[rev-vdW-DF2] CoFeP₂S₆ (space group C2, monoclinic), 2D sheet, 2 layers: WF = 5.26 eV
[rSCAN] FeSi-type ruthenium monosilicide, (001) facet, 4.7 Å film: WF = 4.65 eV
[DFT-PBEsol] Hf-Sn compound HfSn₂, (0001) surface slab, about 13 Å thick, with Ga for the outermost Sn: WF = 3.58 eV
[DFT-PBE] zirconium titanium nitride Zr₂TiN₃ (space group P3̄m1, trigonal), (101̄0) facet, 10.9 Å film: WF = 3.64 eV
[DFT-PBEsol] hafnium diselenide, neutral vacancy on the Se sublattice in a sheet, 36-atom cell: WF = 4.77 eV
[DFT-PBEsol] rutile manganese dioxide, (001) facet, 7.1 Å film (remark: not the ground state): WF = 5.57 eV; vs measured: MnO2 (β, P42/mnm): work function 5.38 eV (pyrolytic, n-type, high vacuum after heat treatment)
[DFT (LDA)] dicobalt boride (space group I4/mcm, tetragonal), (101) facet, 4.8 Å film: WF = 4.85 eV
[DFT-r2SCAN] tetrapalladium sulfide (space group P4̄2₁c, tetragonal), (001) facet, 8.3 Å film: WF = 4.73 eV